Computed values

Crystal & System & Method & C-Ge distance at the transition state (a bond that the reaction forms) [Å] & Al-Ge distance at the transition state (a bond that the reaction forms) [Å] & Al-C distance at the transition state (a bond that the reaction breaks) [Å] & Lower bound on the transition state's imaginary frequency [cm-1] \\
\hline
Ge(001)-(2×1) with no spectator adsorbates around the reaction site & reaction Al(CH3)2* → AlCH3* + CH3* (decomposition of an adsorbed fragment; the group's CH3 moves to a surface Ge atom that is three or more bonds from its site, and its Al atom bonds to a surface Ge atom that is two bonds from its site) at the two atoms of one dimer (Ge-Al(CH3)2 and Ge-CH3), cell cross-section 2.56 nm² parallel to the surface & r2SCAN+rVV10 & 2.04 & 3.64 & 2.79 & 57 \\